compound	symmetry	theory	remark	energy per atom referenced to the P4/nmm structure [meV per atom]
ZrBaN2	I-42d, No. 122	LDA	doubtful: it includes the strain energy of another functional's geometry	103.6
AlW	Fd-3m, No. 227	optB88-vdW	doubtful: it includes the strain energy of another functional's geometry	81.03
lanthanum fluorosulfide	P6_3/mmc, No. 194	PBEsol+D3(BJ)	-	40.46
TaHfSi	Fmmm, No. 69	HSE06	doubtful: it includes the strain energy of another functional's geometry	3.21